Calculated properties

## amorphous Al2O3 with 7.2 OH groups/nm², O atom (bonded to H and Si, and to Al of the surface) of intact adsorbed SiMe3(OH), surface coverage 0.90 nm⁻²
PBEsol ΔSCF on r2SCAN+rVV10 geometries results
remark: its lab check passed, but had no case like this; one small patch, and a learned potential made the glass; the surface is metastable, as it has a lower form
O 1s binding energy (referenced to the vacuum level of the adsorbate-free surface, calibrated to one measured line): 538.98 eV
O 1s binding energy shift relative to the substrate peak: 2.94 eV

## OH-terminated α-cristobalite SiO2(101) bearing 4.9 single Si–OH groups per square nanometer, surface O atom (bonded to Si, and to In of the adsorbate; accepting an H bond from O; 0.4 Å below the adsorbate-free surface's top heavy atom) beside the adsorbed product of the step O-H* + InMe3 → O-InMe2* + CH4, surface coverage 0.61 nm⁻²
r2SCAN ΔSCF on r2SCAN+rVV10 geometries results
remark: its lab check passed, but had no case like this; the product may have lower forms
O 1s binding energy (referenced to the vacuum level of the adsorbate-free surface, calibrated to one measured line): 536.08 eV
O 1s binding energy shift relative to the substrate peak: -1.90 eV
O 1s core-level shift excluding final-state screening, relative to the same line of the substrate: -1.24 eV
final-state contribution to the O 1s core-level shift relative to the substrate peak: -0.66 eV

## H-covered Ru(0001) (θ = 1 ML, fcc sites), O atom (bonded to C) of intact adsorbed CO, surface coverage 0.99 nm⁻²
RPBE ΔSCF on r2SCAN+rVV10 geometries results
O 1s core-electron binding energy (CEBE) from E_F on a scale anchored to one measured line: 532.32 eV

## Ir(111)-(2×2)-O (θ = 1/4, fcc sites), O atom (bonded to N) of intact adsorbed N2O, surface coverage 0.98 nm⁻²
r2SCAN ΔSCF on r2SCAN+rVV10 geometries results
remark: at best metastable, as a reacted form is lower
O 1s core-electron binding energy (CEBE) from E_F on a scale anchored to one measured line: 533.41 eV

## bare (-111) surface of monoclinic ZrO2, surface O atom (bonded to 3 Zr, and to Hf of the adsorbate; 0.4 Å below the adsorbate-free surface's top heavy atom) beside intact adsorbed Hf(NMe2)4, surface coverage 0.75 nm⁻²
HSE06 ΔSCF on r2SCAN+rVV10 geometries results
remark: its lab check passed, but had no case like this
O 1s binding energy (referenced to the vacuum level of the adsorbate-free surface, calibrated to one measured line): 535.02 eV
O 1s binding energy shift relative to the substrate peak: -0.16 eV

## TiN(111), with a full layer of O in the places of the next N, and H on one O in three, surface O atom (bonded to 3 Ti; 0.1 Å below the adsorbate-free surface's top heavy atom; one of 3 alike) beside reacted Sn(NMe2)4 (split into C6H20N3Sn (with H2 from the slab, with no bond to the surface) and C2H7N (with H from the slab, with no bond to the surface)), coverage 1.08 per nm²
PBEsol ΔSCF on r2SCAN+rVV10 geometries results
remark: its lab check passed, but had no case like this; an idealized termination; other products may be lower
O 1s core-electron binding energy (CEBE) from E_F on a scale anchored to one measured line: 530.15 eV

## H/4H-SiC(0001) (1 ML, atop Si), O atom (bonded to C and Si of the surface) of adsorbed atomic O, surface coverage 1.02 nm⁻²
r2SCAN ΔSCF on r2SCAN+rVV10 geometries results
remark: at best metastable, as a reacted form is lower; a bond of the surface opens
O 1s binding energy (referenced to the vacuum level of the adsorbate-free surface, calibrated to one measured line): 536.79 eV

## hydroxylated m-HfO2(-111) slab with 2.3 singly coordinated and 2.3 bridge-bonded OH groups per nm² of surface, surface O atom (bonded to 2 Hf, and to C of the adsorbate; 0.9 Å below the adsorbate-free surface's top heavy atom) beside intact adsorbed butanal, surface coverage 0.76 nm⁻²
HSE06 ΔSCF on r2SCAN+rVV10 geometries results
remark: its lab check passed, but had no case like this; a bond of the surface opens
O 1s binding energy (referenced to the vacuum level of the adsorbate-free surface, calibrated to one measured line): 536.34 eV
O 1s binding energy shift relative to the substrate peak: 1.15 eV

## amorphous InGaZnO4 with 6.9 OH per nm², surface O atom (bonded to H and Ga, and to Al of the adsorbate; donating an H bond to O; 0.2 Å below the adsorbate-free surface's top heavy atom) beside intact adsorbed AlEt3, coverage 0.86 per nm²
PBEsol ΔSCF on r2SCAN+rVV10 geometries results
remark: its lab check passed, but had no case like this; one small patch, and a learned potential made the glass; the surface is metastable, as it has a lower form; at best metastable, as a reacted form is lower
O 1s binding energy (referenced to the vacuum level of the adsorbate-free surface, calibrated to one measured line): 536.95 eV
O 1s binding energy shift relative to the substrate peak: 2.31 eV

## clean (0001) surface of hexagonal La2O3, surface O atom (bonded to 4 La; 0.7 Å below the adsorbate-free surface's top heavy atom) beside reacted MeOH (split into CH3O (on La) and H (on La and O)), surface coverage 0.83 nm⁻²
r2SCAN ΔSCF on r2SCAN+rVV10 geometries results
remark: its lab check passed, but had no case like this; other products may be lower; a little less sure, as it converged slowly
O 1s binding energy (referenced to the vacuum level of the adsorbate-free surface, calibrated to one measured line): 533.10 eV

## β-Si3N4 (0001) facet functionalized with NH2 at 6.0/nm² and NH at 6.0/nm², O atom (bonded to N and Si of the surface) of reacted atomic O (turned into H2NO (with NH2 from the slab, on Si)), surface coverage 0.67 nm⁻²
HSE06 ΔSCF on r2SCAN+rVV10 geometries results
remark: its lab check passed, but had no case like this; other products may be lower
O 1s binding energy (referenced to the vacuum level of the adsorbate-free surface, calibrated to one measured line): 536.37 eV

## clean (100) surface of silicon with p(2×2) ordering of buckled dimers, O atom (in Cl2OW; bonded to W, and to Si of the surface) of reacted WOCl4 (split into Cl2OW (on Si) and 2 × Cl (on Si)), surface coverage 0.85 nm⁻²
r2SCAN ΔSCF on r2SCAN+rVV10 geometries results
remark: its lab check passed, but had no case like this; other products may be lower; less sure, as electrons probably drifted into a level that the hole pulls down
O 1s binding energy (referenced to the vacuum level of the adsorbate-free surface, calibrated to one measured line): 536.66 eV